Calculated properties

PbS2 (space group P63mc); LDA; near-Fermi-level density of states (DOS, window half-width ≈ 0.2 eV): 0.143 states/eV per atom
WPd2 (space group I4/mmm, #139); HSEsol; near-Fermi-level density of states (DOS, window half-width ≈ 0.2 eV): 0.363 states/eV per atom; average electron speed at the Fermi level: 2.627 10⁵ m/s
La2CaNi2 (space group Cmmm); r2SCAN+rVV10; near-Fermi-level density of states (DOS, window half-width ≈ 0.2 eV): 0.842 states/eV per atom
Sr4PtPd (space group C2/m, #12), at the lattice parameters of Ba4PtPd; HISS; near-Fermi-level density of states (DOS, window half-width ≈ 0.2 eV): 0.368 states/eV per atom
ZnLaYAl (space group F-43m, #216); SCAN; near-Fermi-level density of states (DOS, window half-width ≈ 0.2 eV): 0.731 states/eV per atom; average electron speed at the Fermi level: 3.401 10⁵ m/s
ZrVAs2 (space group P63mc), on the lattice of ZrTiAs2; TM; near-Fermi-level density of states (DOS, window half-width ≈ 0.2 eV): 0.840 states/eV per atom; spin polarization around the Fermi energy: 52.48 %; maximum atom-resolved spin moment: 1.640 μ_B
ordered Ba0.5Sr0.5CuP (space group P-3m1, #164); PBEsol+D3(BJ); near-Fermi-level density of states (DOS, window half-width ≈ 0.2 eV): 0.209 states/eV per atom
Ti2RhPtGe2 (space group P-6m2, #187); rev-vdW-DF2; near-Fermi-level density of states (DOS, window half-width ≈ 0.2 eV): 0.657 states/eV per atom
RuPt2 (space group P-3m1); optB88-vdW; near-Fermi-level density of states (DOS, window half-width ≈ 0.2 eV): 1.368 states/eV per atom; average electron speed at the Fermi level: 3.964 10⁵ m/s; directionally averaged bare plasma frequency: 7.143 eV; Drude plasma frequency for light polarized in the basal plane: 7.577 eV; intraband plasma energy for polarisation parallel to the c axis: 6.184 eV; orientation-averaged ρλ product: 5.136 10⁻¹⁶ Ω m²
ordered Mg0.5Zn0.5Zr (space group P4mm, #99); vdW-DF2; near-Fermi-level density of states (DOS, window half-width ≈ 0.2 eV): 0.857 states/eV per atom; average electron speed at the Fermi level: 3.245 10⁵ m/s
WVSiGe3 (space group Amm2, #38); PBEsol+SOC; near-Fermi-level density of states (DOS, window half-width ≈ 0.2 eV): 0.365 states/eV per atom
LiBa2NS (space group P4/mmm); LDA; near-Fermi-level density of states (DOS, window half-width ≈ 0.2 eV): 0.193 states/eV per atom